With B3LYP-D4/C-PCM with 12 explicit outer waters, we obtain for the [Zn(C5H7O2)(OH)(H2O)3] species in an aqueous medium (octahedral, singlet, ligand bound by 2 carbonyl O; ligand, in any protonation state: acetylacetonate) a mean bond length from Zn to the ligand's carbonyl O of 2.078 Å, a ⟨r(Zn–O_OH)⟩ of 2.021 angstrom, a mean Zn–O(aqua) distance of 2.220 angstrom, a H-bond count with outer waters (solute as donor) of 6 and a number of hydrogen bonds accepted from outer-sphere water molecules of 6. With B3LYP-D4/C-PCM with 12 explicit outer waters, we obtain for the aqueous species Zn(C5H7O2)(H2O)4⁺ (octahedral, singlet, ligand bound by 2 carbonyl O; ligand, in any protonation state: acetylacetonate) a mean bond length from Zn to the ligand's carbonyl O of 2.076 Å, a mean Zn–O(aqua) distance of 2.154 angstrom, a H-bond count with outer waters (solute as donor) of 8 and a number of hydrogen bonds accepted from outer-sphere water molecules of 5.